DFT results

tetragonal Sr4ThO4N(001) (I4/mmm)
functional: r²SCAN+rVV10
surface formation energy: 0.55 J m⁻²

tetragonal WO3(001) (I-42d)
functional: DFT (r2SCAN)
surface formation energy: 0.68 J m⁻²

tetragonal URh6Sn(111) (P4/mmm)
functional: DFT (r2SCAN)
surface formation energy: 1.93 J m⁻²

Zr3C (R-3m), (10-17) surface
functional: DFT (r2SCAN)
surface formation energy: 1.70 J m⁻²

CaMgCu2Al2 (Cmmm), (201) surface
functional: DFT-PBEsol
surface formation energy: 1.08 J m⁻²

orthorhombic ordered W0.5Mo0.5Te0.5Se1.5(120) (Pmn21)
functional: DFT (r2SCAN)
surface formation energy: 0.97 J m⁻²

hexagonal LaNi2Ir3(11-22) (P6/mmm), non-spin-polarized
functional: DFT-PBEsol
surface formation energy: 2.45 J m⁻²

BaBeGeO4 (P21/c), (111) surface
functional: DFT (r2SCAN)
surface formation energy: 0.88 J m⁻²

tetragonal Ba3O(CO4) (I4/mcm), (112) slab
functional: DFT (r2SCAN)
surface formation energy: 0.58 J m⁻²

Ca2Eu(BO3)2 (C2/c), (10-1) surface
functional: DFT (r2SCAN)
surface formation energy: 0.70 J m⁻²

trigonal TlScTeO6(11-20) (P321)
functional: DFT (r2SCAN)
surface formation energy: 1.16 J m⁻²

trigonal Zr30In5CBi18(10-10) (P-31m)
functional: DFT-PBEsol
surface formation energy: 1.10 J m⁻²

hexagonal Sc2Ni12Ge7(12-31) (P-6), non-spin-polarized
functional: DFT (r2SCAN)
surface formation energy: 1.58 J m⁻²

trigonal IrCuGa3(01-11) (P3m1)
functional: DFT (r2SCAN)
surface formation energy: 1.16 J m⁻²

orthorhombic CsLaZnTe3(041) (Cmcm)
functional: r²SCAN+rVV10
surface formation energy: 0.37 J m⁻²

monoclinic LaY3Hf2Ta2N10(010) (Pm)
functional: DFT (r2SCAN)
surface formation energy: 1.31 J m⁻²

rhombohedral LuAgS2(10-17) (R-3m)
functional: DFT (r2SCAN)
surface formation energy: 0.50 J m⁻²

rhombohedral Bi6IrO12(21-31) (R-3)
functional: DFT (r2SCAN)
remark: perhaps lowered by a distortion
surface formation energy: 0.43 J m⁻²

trigonal Hf15Ti4C16As4(0001) (P-3m1)
functional: r²SCAN+rVV10
surface formation energy: 0.57 J m⁻²

tetragonal Ti2Co2SnTe(101) (I-42d), non-spin-polarized
functional: DFT (r2SCAN)
surface formation energy: 1.92 J m⁻²

rhombohedral CaScHf2N4(0001) (R-3m)
functional: DFT (r2SCAN)
surface formation energy: 1.79 J m⁻²

half-Heusler LiBeN(111)
functional: DFT (r2SCAN)
remark: may be polar
surface formation energy: 1.37 J m⁻²

hexagonal CaAl3(10-13) (P63/mmc)
functional: DFT (r2SCAN)
surface formation energy: 0.94 J m⁻²

ErPt3 (Pm-3m), (211) surface
functional: DFT (r2SCAN)
surface formation energy: 2.03 J m⁻²